Calculated properties

r2SCAN+rVV10 run on ErPrRb2Te4 in P2/m finished: electron effective mass along b = 0.40 m0, electron effective mass in a direction tilted 7 degrees from the a axis = 0.50 m0, m_e* at 7° from the ab-plane normal = 0.81 m0
DFT-r2SCAN run on Ca2Ga3MgPt4 in P-4m2 finished: K_0 = 111 GPa
r2SCAN+U run on CoK2O7V2 in P-421m finished: ∂E_g/∂p = -27.0 meV/GPa, computed band gap volume deformation potential = 1.07 eV, computed slope of the minimum direct gap vs. ln(V/V_0) = 1.00 eV, d ln M/d ln V = 0.00, bulk modulus of elasticity = 39.6 GPa
r2SCAN+rVV10 run on Rb4RaCl6 in Cmcm finished: average atomic basin volume of rubidium from Bader analysis = 28.5 Å3, average atomic basin volume of radium from Bader analysis = 31.8 Å3, average atomic basin volume of chlorine from Bader analysis = 38.1 Å3
DFT-r2SCAN run on GaSmZn in P63/mmc finished: ε′(633 nm) = -1.8, ε_2 at 633 nm = 12
r2SCAN+U run on CrInMgO4 in P4122 finished: computed smallest direct gap = 2.15 eV
DFT-r2SCAN run on Cu4PdPt in F-43m finished: unscreened plasma frequency = 6.26 eV, Fermi-surface rms average of v_F = 7.84 ×10⁵ m/s, λ × ρ_0 = 10.1 ×10⁻¹⁶ Ω m²
DFT-r2SCAN run on NSbSc4Sn in Cmcm finished: density of states at the Fermi level with spin-orbit coupling = 0.46 per eV per atom
r2SCAN+U run on CeCr2O8Tl in C2/m finished: electron effective mass = 2.70 m0
DFT-r2SCAN run on AcPt2Sr in Amm2 finished: DOS at E_F = 0.46 per eV per atom
DFT-r2SCAN run on AgBPd3 in Amm2 finished: cell volume per atom = 14 Å³ per atom
DFT-r2SCAN run on Ag6InSb in Pmm2 finished: shear modulus μ = 25.4 GPa, E-modulus = 69.4 GPa, Poisson's ratio ν = 0.37, crystal density = 9.71 g/cm3, bulk modulus of elasticity = 88.1 GPa, universal elastic anisotropy (A_U) = 0.22